DFT results

Compound & Symmetry & Case & Theory & Remark & Result \\
\hline
SrKSb & P4/nmm, No. 129 & - & WC & - & electron band mass 0.21 m0 \\
NiSnO3 & R-3 & - & DFT-PBEsol & - & frequency of the lowest Γ-point optical mode (negative values denote imaginary frequencies) 139.3 cm-1 \\
RhAg$_{2}$CsF$_{6}$ & R$\bar{3}$, No. 148 & - & DFT-PBEsol & without LO-TO splitting & ω$_{max}$(Γ) 499 cm-1 \\
AlZr$_{4}$Sc & Cmmm, No. 65 & - & DFT-HSE06 & - & average volume per atom 22 Å3/atom \\
AlGa$_{4}$P$_{2}$As$_{3}$ & R3m, No. 160 & +3% equibiaxial strain in (0001), other strain components zero & DFT-r2SCAN & - & calculated electronic band gap 1.0 eV \\
Fe$_{2}$BaO$_{6}$ & P$\bar{3}$1m, No. 162 & - & MGGAC & not the ground state; doubtful & electron band mass 2.15 m0 \\
antiperovskite AlGd$_{3}$C & - & - & DFT-HSE06 & - & total magnetic moment per atom 4.2 Bohr magnetons per atom \\
GaFe$_{5}$ & Cmmm, No. 65 & -0.8% (001) biaxial strain & DFT-r2SCAN & - & density of states N(E) averaged over approximately E$_{F}$ ± 0.2 eV 0.528 states/eV per atom; spin polarization P close to the Fermi level -33.80 %; maximum site-projected spin moment 2.809 μB; strain energy per atom 0.674 meV/atom; average in-plane normal stress (+ tensile, − compressive) -1.173 GPa \\